formula; system; method; remark; mean nearest-neighbor distance of Ga [Å]; shortest nearest-neighbor distance of Ga [Å]; longest nearest-neighbor distance of Ga [Å]; displacement of Ga from the lattice site [Å]; mean nearest-neighbor distance of the replaced atom in the undoped host [Å]
MgZnO₂ (Pmc21) with 12.5% of the Mg sites occupied by Ga (2.6×10²¹ cm⁻³); ordered alloy, periodic array of neutral dopants, at the undoped r2SCAN lattice, site symmetry m; r2SCAN; not checked against measurements; 1.887; 1.883; 1.891; 0.02; 1.964